First-principles data

According to PET-OMat-S (machine-learned potential), AlPbP (P3m1) (remark: without LO-TO splitting) has a maximum zone-center phonon frequency (no LO-TO splitting) of 441 cm⁻¹.
At the GFN1-xTB (tight binding) level, Pb5SnTe6 (C2/m) (biaxial ε∥ = +1.5%, (100) plane) (remark: without LO-TO splitting) shows a maximum zone-center phonon frequency (no LO-TO splitting) of 169 cm⁻¹.